ordered Ba0.5Ca0.5CoO4 (C2) was studied in r2SCAN, where its density equals 4.272 g/cm3, its mean distance to the closest neighbouring atom equals 1.814 Å, its lattice parameter a equals 6.838 Å, its cell parameter along the b axis equals 9.505 Å, its c equals 5.376 Å and its lattice angle β of the conventional cell equals 109.7 °.
Within PBEsol, BeZnTe2 (Pm) (Pm-ordered, unlike-pair fraction 58%) is found to have a density of 5.521 g/cm3, a mean distance to the closest neighbouring atom of 2.474 Å, a lattice parameter a of 6.777 Å, a cell parameter along the b axis of 8.225 Å, a c of 7.114 Å and a lattice angle β of the conventional cell of 90.00 °.
Within r2SCAN, AlGaS2Se (Cm) is found to have a density of 3.484 g/cm3, a mean distance to the closest neighbouring atom of 2.304 Å, a lattice parameter a of 12.64 Å, a cell parameter along the b axis of 3.698 Å, a c of 5.403 Å and a lattice angle β of the conventional cell of 115.2 °.
C12H14N4O6Hg (P-1) was studied in r2SCAN+D3(BJ), where its density equals 2.377 g/cm3, its mean distance to the closest neighbouring atom equals 1.180 Å, its lattice parameter a equals 5.005 Å, its cell parameter along the b axis equals 6.417 Å, its c equals 12.45 Å and its average of the 6 shortest interatomic distances from the Hg site equals 2.411 Å.
Ca2LuCo7P3 (I-4m2) was studied in PBEsol, where its density equals 6.995 g/cm3, its mean distance to the closest neighbouring atom equals 2.364 Å, its lattice parameter a equals 3.805 Å, its c equals 24.93 Å and its mean distance between the Co site and its first-shell neighbors equals 2.417 Å.
CaMgMn4O10 (Amm2) was studied in r2SCAN (remark: not the ground state), where its density equals 3.567 g/cm3, its mean distance to the closest neighbouring atom equals 1.797 Å, its lattice parameter a equals 11.26 Å, its cell parameter along the b axis equals 3.662 Å, its c equals 10.03 Å and its mean distance between the Mn site and its first-shell neighbors equals 1.659 Å.
Within PBEsol, Ti2MnFeCu2Al2 (P-4m2) is found to have a density of 6.352 g/cm3, a mean distance to the closest neighbouring atom of 2.540 Å, a lattice parameter a of 4.146 Å, a c of 5.894 Å and an average of the 8 shortest interatomic distances from the Cu site of 2.543 Å.
In experiments on CuInGeS4 (tetragonal), the density is 4.02 g/cm³ (directly measured). Within PBEsol, CuInGeS4 (I-4) is found to have a density of 4.140 g/cm3, a mean distance to the closest neighbouring atom of 2.278 Å, a lattice parameter a of 5.502 Å, a c of 10.05 Å and an average of the 4 shortest interatomic distances from the Cu site of 2.274 Å.